Computed values

Q: What does r2SCAN give for orthorhombic Ag₃GdIn₃Y₂ in No. 38 ((001) plane strained biaxially by -0.5%)?
A: The magnetic moment is 0.81 μB/atom.

Q: What does GLLB-SC give for a two-dimensional (2D) nanosheet of BrFPb?
A: The electron effective mass is 0.48 m_e.

Task: estimate the r2SCAN result for monoclinic Pt₂Si₄Zr₃ in No. 12.
Answer: formation energy -1.00 eV/atom

Q: What does PBEsol give for Ga4AsBi3 in P-43m?
A: The formation energy is 0.00 eV/atom.

Task: estimate the PBEsol+SOC result for hexagonal Al₂Ga₆Sc in No. 191 (remark: doubtful: the k-mesh, or the interpolation on it, may be too coarse).
Answer: density of states within about 0.2 eV of the Fermi level 0.398 states/eV per atom

Task: estimate the PET-OMat-S (machine-learned potential) result for Nb7Ni in Im-3m.
Answer: formation energy -0.01 eV/atom

Task: estimate the optB88-vdW result for orthorhombic Ca₃Y in No. 65 (under 2 GPa pressure).
Answer: density of states within about 0.2 eV of the Fermi level 1.782 states/eV per atom and mean Fermi velocity 1.510 10⁵ m/s

Q: What does PBEsol+DMFT give for tetragonal MnRu₅Si₄ in No. 123 (remark: not the ground state)?
A: The largest lasting moment of a d shell in the paramagnet is 3.500 μB and the largest instantaneous moment of a d shell is 3.683 μB.

Q: What does PBEsol give for B2 TiRu in Pm-3m (-1% uniaxial strain along [111])?
A: The reflectance at 589 nm is 61.31 %, the refractive index at 589 nm is 5.678, the extinction coefficient at 589 nm is 3.755, the refractive index at 193 nm is 0.854 and the extinction coefficient at 193 nm is 2.881.

Task: estimate the HLE17 result for tetragonal Al₃Fe₄ in No. 139.
Answer: density of states within about 0.2 eV of the Fermi level 0.415 states/eV per atom, spin polarisation near the Fermi level -22.31 % and largest spin moment on one atom 2.512 μB

Q: What does r²SCAN+D3(BJ) give for rhombohedral AtCN in No. 160 (at the lattice parameters of CIN) (remark: doubtful)?
A: The electron effective mass is 0.89 m_e.

Task: estimate the r2SCAN result for rhombohedral CGe₇Si₂ in No. 160 (under 6 GPa pressure).
Answer: volume 18.8 Å³/atom

Q: What does r²SCANh give for tetragonal SrTe₃ in No. 113 (under 1 GPa pressure)?
A: The calculated smallest direct gap is 1.555 eV.

Q: What does HSE06 give for CsNaVF2Br4 in I-4m2 (remark: doubtful)?
A: The electron effective mass is 8.06 m_e.

Q: What does GW (G0W0 from HSE06) give for monoclinic Cu₂ScTe₄Y in No. 10?
A: The calculated smallest direct gap is 1.416 eV and the median energy of the optical transitions is 4.156 eV.

Task: estimate the vdW-DF2 result for monoclinic PtSe₄Sn in No. 12.
Answer: formation energy -0.33 eV/atom